Formula, Symmetry, System, Method, Remark, Result, observed
LiAg2Al, Fm-3m, -, PBE+D3, without LO-TO splitting, highest zone-center phonon 366 cm-1, -
scandium phosphate, I-4, "biaxial ε∥ = +0.8%, (001) plane", PET-OMAD-S (machine-learned potential), -, lowest optical phonon at the zone centre (negative if imaginary) 44.69 cm⁻¹, -
β-tridymite silica, -, -3% [1-100] uniaxial strain, DFT-PBEsol, -, lattice constant a 5.156 Å; lattice constant c 8.621 Å; density 1.967 g/cm³; mean distance to the nearest neighbour 1.601 Å; shortest distance from Si to its first shell of neighbours 1.596 Å; longest distance from Si to its first shell of neighbours 1.608 Å, "unstrained SiO2 (high tridymite, P63/mmc): a = 5.03, c = 8.22 Å (high-temperature form), density 2.2 g/cm³ (high-temperature form)"
GaAlNAs, Pmm2, -0.75% uniaxial strain along [100], DFT (LDA), -, "density of states within about 0.2 eV of the Fermi level 0.168 states/eV per atom; mean Fermi velocity 4.888 10⁵ m/s; energy relative to the unstrained cell 0.375 meV/atom; uniaxial stress, positive in tension -0.995 GPa", -
AlVSe4, I-4, -, PET-OMAD-S+D3(BJ) (machine-learned potential), without LO-TO splitting, highest zone-center phonon 388 cm-1, -
ordered Ca3AsCl1.5Br1.5, Pmmm, "biaxial ε∥ = -1.5%, (001) plane", PET-OMat-S+D3(BJ) (machine-learned potential), -, "energy relative to the unstrained cell 4.299 meV/atom; mean in-plane stress, positive in tension -1.714 GPa", -
TaNbN2, P-6m2, +1% biaxial strain in the (0001) plane, DFT (LDA), -, calculated band gap 0.0 eV, -
ordered In0.25Ga0.5Al0.25As, R3m, -1% [0001] uniaxial strain, GFN1-xTB (tight binding), -, "energy relative to the unstrained cell 0.572 meV/atom; uniaxial stress, positive in tension -0.814 GPa", -
ordered Ga0.5Al0.5As0.5Sb0.5, P3m1, -, PET-MAD-S 1.6 (machine-learned potential), -, lowest optical phonon at the zone centre (negative if imaginary) 56.52 cm⁻¹, -
ordered Ga0.5Al0.5P, P3m1, "biaxial ε∥ = +1.2%, (11-20) plane", SevenNet-l3i5 (machine-learned potential), -, "energy relative to the unstrained cell 2.954 meV/atom; mean in-plane stress, positive in tension 1.877 GPa", -
Sr2Ca2As2O, Cmm2, "biaxial ε∥ = -2%, (100) plane", DFT-PBEsol, -, calculated smallest direct gap 1.181 eV, -
Zr2S3Se, P3m1, -, rev-vdW-DF2, -, volume 23 Å³/atom, -
zirconium silicate, Cm, -, DFT (LDA), doubtful: it includes the strain energy of another functional's geometry, formation energy -3.2 eV/atom, "ZrSiO4 (phase not stated): formation enthalpy -2033.4 kJ/mol, or -3.5125 eV/atom (298 K)"
ordered InSe0.5S0.5, P-6m2, "biaxial ε∥ = +1.6%, (0001) plane", PBE+D3(BJ), -, strain normal to the (0001) plane -1.141 %, -
SnCSe4, C2, at 7.5 GPa, DFT-PBEsol, -, density 6.566 g/cm³; mean distance to the nearest neighbour 2.231 Å; mean distance from the Se site to its first shell of neighbours 2.344 Å, -
HfZrTiTe6, P3m1, "biaxial ε∥ = +1.5%, (0001) plane", DFT (LDA), -, density of states within about 0.2 eV of the Fermi level 0.389 states/eV per atom, -